Calculated properties

[r²SCAN] amorphous InGaZnO4, In atom (neighbours O at 2.09, 2.10, 2.11, 2.18 and 2.30 Å; nearest metal Ga at 2.99 Å; 5.13 Å from the defect) at an O vacancy (charge +1; the missing O was bonded to 1 In, 2 Ga and 1 Zn; nearest metals Ga at 2.0 Å, In at 2.4 Å, Ga at 2.5 Å, Ga at 2.8 Å and Zn at 2.9 Å) (remark: a learned potential made the glass; it may ionize in a larger cell; this form is never the stable one in HSE06): integrated s spin density within the atom's PAW sphere = 0.006 electrons, p-orbital spin population in the atom's PAW sphere = 0.003 electrons, d contribution to the atomic spin moment inside the PAW sphere = 0.002 electrons